First-principles data

DFT-r2SCAN run on amorphous InGaZnO4 of low density (5.24 g/cm³), O vacancy holding one H (charge 0; with one electron trapped on metals) (remark: not checked against measurements; a learned potential made the glass; such forms are almost never the stable ones; some sites may ionize in a larger cell; some sites aren't minima in HSE06; some sites have a separate and much higher structure than the next lower charge's) finished: mean overall electron spin resonance rms line width due to In, Ga and H hyperfine structure across 29 sites = 335.9 mT, σ of the entire EPR pattern (In, Ga and H hfs), min of 29 sites = 41.6 mT, maximum standard deviation of the full EPR spectrum due to In, Ga and H hyperfine coupling among 29 sites = 729.7 mT, site-to-site variability (1σ) of the overall EPR envelope width, taken as a standard deviation, from In, Ga and H hyperfine structure (29 sites) = 247.8 mT
DFT-r2SCAN run on amorphous In-Ga-Zn oxide (In:Ga:Zn = 1:2:1), O vacancy holding one H (charge 0; as H on metal; the missing O was bonded to 1 In, 2 Ga and 1 Zn; nearest metals Ga at 1.8 Å, In at 1.9 Å, Zn at 2.6 Å, Ga at 2.6 Å and In at 3.6 Å) (remark: not checked against measurements; a learned potential made the glass; this form is never the stable one in HSE06) finished: overall ESR hyperfine broadening from In, Ga and H nuclei (standard deviation σ) = 131.7 mT, overall ESR hyperfine broadening from In, Ga and H nuclei (standard deviation σ, single dominant nucleus excluded) = 69.1 mT, effective fraction of the ~170-atom cell over which the spin is delocalised (participation ratio) = 0.046
DFT-r2SCAN run on amorphous Ga-Zn-O with Ga:Zn = 1:2, O vacancy (charge +1; the missing O was bonded to 1 Ga and 2 Zn; nearest metals Ga at 1.6 Å, Zn at 1.9 Å, Zn at 2.1 Å, Ga at 2.9 Å and Zn at 3.4 Å) (remark: not checked against measurements; a learned potential made the glass; this form is never the stable one in HSE06) finished: overall ESR hyperfine broadening from In, Ga and H nuclei (standard deviation σ) = 98.0 mT, overall ESR hyperfine broadening from In, Ga and H nuclei (standard deviation σ, single dominant nucleus excluded) = 3.1 mT, effective fraction of the ~160-atom cell over which the spin is delocalised (participation ratio) = 0.039
DFT-r2SCAN run on a-InGaZnO (In:Ga:Zn = 1:3:6), O vacancy with one H 2.8 Å away (charge 0; as H on metal; the missing O was bonded to 2 In, 1 Ga and 1 Zn; the metals nearest to the vacant site are In at 1.2 Å, Zn at 1.9 Å, Ga at 2.5 Å, In at 3.2 Å and Zn at 3.4 Å) (remark: not checked against measurements; a learned potential made the glass; it may ionize in a larger cell; this form is never the stable one in HSE06) finished: overall ESR hyperfine broadening from In, Ga and H nuclei (standard deviation σ) = 425.0 mT, overall ESR hyperfine broadening from In, Ga and H nuclei (standard deviation σ, single dominant nucleus excluded) = 19.5 mT, effective fraction of the ~150-atom cell over which the spin is delocalised (participation ratio) = 0.059
HSE06 on r2SCAN geometries run on a-InGaZnO (In:Ga:Zn = 2:1:1), O vacancy with one H 2.4 Å away (charge 0; as H on metal; the missing O was bonded to 1 In and 2 Ga; the metals nearest to the vacant site are In at 1.8 Å, In at 2.4 Å, Ga at 2.6 Å, Zn at 3.0 Å and Ga at 3.5 Å) (remark: not checked against measurements; a learned potential made the glass; this form is never the stable one in HSE06) finished: overall ESR hyperfine broadening from In, Ga and H nuclei (standard deviation σ) = 590.8 mT, overall ESR hyperfine broadening from In, Ga and H nuclei (standard deviation σ, single dominant nucleus excluded) = 3.8 mT, effective fraction of the ~170-atom cell over which the spin is delocalised (participation ratio) = 0.022